ordered Sn0.1Ge0.3Si0.6 (#119) (-2% uniaxial strain along [110]) was studied in PET-MAD-S 1.6 (machine-learned potential), where its energy relative to the unstrained cell equals 2.272 meV/atom and its uniaxial stress, positive in tension equals -1.639 GPa.